## NaCl-type ThN
r²SCAN results
lattice parameter a: 5.169 angstrom
D_calc: 11.83 g/cm³
average nearest-neighbor distance: 2.585 angstrom
experiment: a = 5.159 Å (fcc), density 11.909 g/cm³ (NaCl-type, 298 K, X-ray density)